Simulation summary

Zr4ZnGa in P4/mcc was studied in DFT-r2SCAN, where its formation energy equals -0.36 eV per atom.
A (101)-oriented surface of Nb5IrRh4 intermetallic in #123 (8.4 Å thick) was studied in DFT-HSE06, where its work function equals 4.04 eV.
Within PBEsol+DMFT, D019 Co3W is found to have a largest lasting moment of a d shell in the paramagnet of 0.202 μB and a largest instantaneous moment of a d shell of 1.453 μB.
A (001)-oriented surface of TaAl6 intermetallic in #139 (14.3 Å thick) was studied in DFT-HSE06, where its work function equals 4.50 eV.